Computed values

perovskite phase of BaTiO3, film orientation: (001), in-plane lattice: clamped to LaNiO3, space group: P4mm, axes: pseudocubic with a ≤ b by r2SCAN+rVV10 (remark: not checked against measurements; the cell is polar, so this may be a frozen ferroelectric's response) => ionic polarization from formal charges 47.4 μC/cm²
CH3CH2I* → CH2CH2I* + H* on Rh(111) with 2.5 nm⁻² of preadsorbed N,N'-dimethylacetamidinate, 1.57 nm² cell, Me-amd: N,N'-dimethylacetamidinate by optB88-vdW//rev-vdW-DF2 (remark: the same calculation in rev-vdW-DF2 missed its lab check on clean surfaces' barriers; a reactant or product has no intact minimum) => activation barrier from the adsorbed reactant 0.99 eV, energy of the transition state relative to the gas-phase reactant -0.11 eV
indium gallium oxide (amorphous, 1 In per 1 Ga), O atom (bonded to 3 In at 2.05 to 2.08 Å), undefected host, quenched structure no. 5 by HSE06 on r2SCAN geometries (remark: such values missed their lab check; a learned potential made the glass) => quadrupole coupling C_Q of ¹⁷O 5.95 MHz
wurtzite AlN (space group P63mc), Tc on Al's site, net spin 4 μB at charge 0 and 5 μB at charge -1, in a metastable form at charge 0 by DD-r2SCAN (remark: such values missed their lab check) => emission width at 0 K (electron capture at charge 0) 0.55 eV, emission width at 0 K (hole capture at charge -1) 0.52 eV
amorphous In-Ga-Zn oxide (In:Ga:Zn = 5:1:3), Zn atom (neighbours O at 2.01, 2.03, 2.05, 2.08, 2.39 and 2.40 Å; nearest metal In at 3.11 Å; 3.78 Å from the defect) at an O vacancy (charge +2; the missing O was bonded to 2 In and 2 Zn; nearest metals Zn at 1.8 Å, Zn at 2.0 Å, In at 2.4 Å, In at 2.4 Å and Ga at 3.1 Å) by HSE06 ΔSCF on r2SCAN geometries (remark: not checked against measurements; a learned potential made the glass; includes a lasting rearrangement of the glass; without the cell's charged background, about 0.2 eV higher per unit of positive charge) => core-level Zn 2p binding-energy shift (relative to its element's mean in the defect-free film) -0.10 eV
Al(Me-amd)(C2H5)2 adsorbed on Al/Cu-terminated η2-CuAl(001) (axes b < c < a), Me-amd: N,N'-dimethylacetamidinate by rev-vdW-DF2 => shortest bond from adsorbate N to surface Al 2.00 Å, shortest bond from adsorbate C to surface Al 2.07 Å, longest Al-C bond length within the adsorbate 2.50 Å, longest C-C bond length within the adsorbate 1.54 Å, longest Al-N bond length within the adsorbate 2.00 Å, longest C-N bond length within the adsorbate 1.56 Å
amorphous oxide with a metal composition of In:Ga:Zn = 2:1:2, O atom (of a hydroxyl; neighbours In at 2.06 Å (which has 6 O), In at 2.12 Å (6 O); H at 0.999 Å; 1.0 Å from the defect) at interstitial H (charge -1; as a hydroxyl; nearest metals Zn at 2.6 Å, In at 2.6 Å, In at 2.9 Å, In at 2.9 Å and In at 3.0 Å) by HSE06 on r2SCAN geometries (remark: such values missed their lab check; a learned potential made the glass; it may ionize in a larger cell; metals trap two of the electrons, and in HSE06 such forms are almost never as stable as charge +1; the sign means little, as η is near 1) => quadrupole coupling C_Q of ¹⁷O 5.64 MHz, field-gradient asymmetry η 0.81
indium zinc oxide (amorphous, 2 In per 1 Zn), O atom (bonded to 3 In; 3.14 Å from the defect) at interstitial H (charge +1; as a hydroxyl; nearest metals Zn at 2.3 Å, Zn at 2.4 Å, In at 2.7 Å, Zn at 2.9 Å and In at 2.9 Å) by DFT-r2SCAN (remark: such values missed their lab check; a learned potential made the glass) => quadrupole coupling C_Q of ¹⁷O 4.56 MHz, field-gradient asymmetry η 0.68
the reaction Ni(CH2CHCH2)2* → Ni(CH2CHCH2)* + CH2CHCH2* on Ni/Si-terminated NiSi(111) precovered with 2.6 N(CH3)2 per nm², 1.16 nm² cell by optB88-vdW//rev-vdW-DF2 (remark: the same calculation in rev-vdW-DF2 missed its lab check on clean surfaces' barriers; the layer rearranges into a higher form than its reference, and a lower one may exist; any barrier to entering the layer is left out; no saddle was found on the path) => energy of the proposed path's top relative to the gas-phase reactant -1.28 eV
cubic yttria, Va_Y center, 6-fold O-coordinated Y site, mean distance 2.28 Å, total magnetic moment 0 μB for q = -1 and 1 μB for q = -2, metastable configuration for q = -1 by DD-r2SCAN (remark: one charge is never the lowest (negative U); a lower electronic state was found; one charge would lose its carrier to a band) => mass-weighted displacement ΔQ between the charge states (-1/-2) 2.60 amu^½ Å, largest displacement of an atom between the charge states (-1/-2) 0.15 Å
α-quartz silica, (Na_i + B_Si) complex, charge +1, spin 1/2, about C1 symmetry, nucleus: O with 1 B at 1.36 Å and 1 Si at 1.61 Å, 2.8 Å from the atom with the most spin by DFT-HSE06 (remark: not fully relaxed) => principal ¹⁷O hyperfine value (smallest in size) 0.69 MHz, principal ¹⁷O hyperfine value (middle in size) 0.71 MHz, principal ¹⁷O hyperfine value (largest in size) -9.46 MHz, core-polarization part of the isotropic ¹⁷O hyperfine coupling 2.50 MHz
reaction Ni(tmeda)Cl2(g) + H2O2(g) → Ni(s) + tmeda(g) + O2(g) + 2 HCl(g), tmeda: tetramethylethylenediamine by optB88-vdW//rev-vdW-DF2 (remark: this method missed its lab check, putting depositions too far uphill) => electronic reaction energy 2.21 eV, reaction free energy with each gas at 1 bar (200 °C) 0.42 eV, reaction free energy with each gas at 1 bar (300 °C) 0.11 eV, reaction free energy with each gas at 1 bar (400 °C) -0.19 eV
hexagonal InN (P63mc) with Te substituting for 6.25% of the N atoms (2.0×10²¹ cm⁻³), periodic charge-neutral doping, pristine r2SCAN lattice constants, SOC not included by DFT-r2SCAN (remark: not checked against measurements) => shift on doping of the lowest level into which the valence band edge splits -0.271 eV, spectral weight of the lowest level into which the valence band edge splits 24 %, shift on doping of the second-lowest level into which the valence band edge splits 0.172 eV, spectral weight of the second-lowest level into which the valence band edge splits 61 %
rutile titanium dioxide (space group P4_2/mnm), Hg_Ti center, total magnetic moment 0 μB for q = 0 and 1 μB for q = -1, metastable configuration at q = -1 by HISS (remark: one charge is never the lowest (negative U); depends on the cell's size; such values missed their lab check) => effective phonon energy (charge 0, along the 0/-1 configuration coordinate) 63 meV, relaxation energy (charge -1, from the geometry of charge 0) 0.96 eV, Huang Rhys factor (charge -1, from the geometry of charge 0) 15, effective phonon energy (charge -1, along the 0/-1 configuration coordinate) 60 meV
HfZrO4 (space group Pc), Y on Zr's site next to interstitial H, net spin 1 μB at charge -1 and 0 μB at charge -2, in a metastable form at charge -2 by DFT-HSE06 (remark: one charge is never the lowest (negative U); such energies were too low in their lab check) => vertical photoionization energy (electron release from charge -2) 4.85 eV
bare Au(111), ordered monolayer of the phosphonic acid C18H39O3P (R-PO(OH)2 → RPO3* + H2, R = octadecyl), 4.58 molecules per nm², 1 per cell by rev-vdW-DF2 (remark: this kind of calculation missed its lab check; such changes were mostly too negative; without the herringbone reconstruction) => change in work function on coating -0.06 eV